First-principles data

When Cs2MnSnTe4 in Fddd is calculated with derived from Berry phases for the Born charges (r2SCAN+rVV10), the average Born effective charge of Sn is 2.49 e.

We ran r2SCAN+rVV10 on hexagonal Nd3CuSiS7 in No. 173 and found that its enthalpy of formation is -1.84 eV per atom.

We ran r2SCAN on the (001) surface plane of orthorhombic La3RhSn in No. 62 and found that its surface formation energy is 0.80 J/m2.

We ran r2SCAN on the (11-22) surface plane of trigonal SrMnTeO6 in No. 149 and found that its surface formation energy is 1.09 J/m2.